DFT results

* MgIn₂N₂ in R3̄m, #166, (112̄0) surface, 8.3 Å film: SevenNet-l3i5 (machine-learned potential) surface energy 1.00 J m-2
* CdAs₂O₆ in P3̄1m, #162, (112̄0) surface, 7.3 Å film: PBEsol surface energy 1.16 J m-2